Calculated properties

* Pd<sub>2</sub>La<sub>2</sub>O<sub>7</sub> (space group Fd-3m): r²SCAN mean atomic volume 13.2 Å3/atom
* Ga<sub>2</sub>Ni<sub>2</sub>YCa (space group P4mm): GGA-PBEsol shear modulus 32 GPa, E-modulus 84 GPa
* ThSmGe<sub>2</sub> (space group Cmcm): r²SCAN (remark: 4f moments left out) magnetization M 0.00 Bohr magnetons per atom
* Bi2Mo3O12 (space group P-4): r2SCAN+rVV10 volumetric mass density 6.19 g/cm^3, energy relative to competing phases 43 meV/atom, cohesive energy E<sub>c</sub> 5.25 eV/atom [measured: Bi2Mo3O12 (α, monoclinic, P21/c): density 5.99 g/cm³ (pycnometry)]
* Pb<sub>2</sub>InCu (space group Cmcm): r²SCAN calculated electronic band gap 0.00 eV
* GaBaSbO (space group P6<sub>3</sub>mc): the study of doping limits (r2SCAN+rVV10, against HSE06's band edges) E<sub>pin</sub>(p-type) − E<sub>VBM</sub> -0.54 eV, n-type Fermi-level limit below E<sub>C</sub> -0.15 eV
* Sc<sub>2</sub>BiSbO<sub>8</sub> (space group P2): an optimally tuned hybrid with spin-orbit coupling calculated electronic band gap 3.83 eV
* LiGdHg16Be2Se20 (space group P-4), (101) surface: r2SCAN+rVV10 surface energy 0.37 J m⁻²
* W<sub>4</sub>Mg<sub>3</sub>Se<sub>4</sub>S<sub>4</sub>Cl<sub>6</sub> (space group P-3): r2SCAN+rVV10 volumetric mass density 5.48 g/cm^3, energy relative to competing phases 12 meV/atom, cohesive energy E<sub>c</sub> 4.70 eV/atom
* Pt<sub>3</sub>Sm<sub>2</sub>Ge<sub>5</sub>(101) (space group Ibam): r²SCAN surface energy 0.91 J m⁻²
* AlPd<sub>4</sub>Ni<sub>2</sub>Si<sub>5</sub> (space group Pmc2<sub>1</sub>): r²SCAN magnetization M 0.00 Bohr magnetons per atom
* Cs2AgYCl6 (space group Fm-3m): an optimally tuned hybrid with spin-orbit coupling calculated electronic band gap 7.43 eV
* HfTi4Ni15 (space group P4/m): BEEF-vdW mean atomic volume 12.2 Å3/atom
* RhPb<sub>15</sub>S<sub>32</sub>(001) (space group P1): r²SCAN surface energy 0.29 J m⁻²
* Ga<sub>2</sub>Zn<sub>10</sub>Ni<sub>8</sub>MgGe<sub>3</sub>(001) (space group Cm): RPBE RPBE E<sub>ads</sub>(CO<sub>2</sub>, molecular) -0.25 eV
* VNH<sub>3</sub>O<sub>2</sub>F (space group Pc): r2SCAN+D4 volumetric mass density 2.75 g/cm^3
* Y<sub>2</sub>O<sub>4</sub> (space group C2/m): r2SCAN+rVV10 volumetric mass density 5.12 g/cm^3, energy relative to competing phases 36 meV/atom, cohesive energy E<sub>c</sub> 6.61 eV/atom
* FeMg<sub>11</sub>GdSi<sub>11</sub>O<sub>36</sub> (space group P1): r²SCAN mean atomic volume 10.8 Å3/atom
* LuLaB<sub>2</sub>O<sub>6</sub> (space group P2<sub>1</sub>/c): r2SCAN+U ΔSCF, scaled to measurement estimated E<sub>abs</sub> (Ce³⁺, lowest 4f→5d) 3.44 eV
* ZnHgTe<sub>2</sub> (space group I-42d): r²SCAN high-frequency dielectric constant ε<sub>∞</sub> (r2SCAN) 10.35
* half-Heusler MnIrSb (space group F-43m), (210) surface: r²SCAN surface energy 1.53 J m⁻²
* Hf<sub>5</sub>Sc<sub>3</sub>N<sub>8</sub> (space group R-3m): r²SCAN shear modulus 187 GPa, E-modulus 451 GPa
* B2AsP (space group Pna21), (120) surface: r²SCAN surface energy 1.41 J m⁻²
* SnMgTlCsO<sub>4</sub> (space group R3): r²SCAN mean atomic volume 19.0 Å3/atom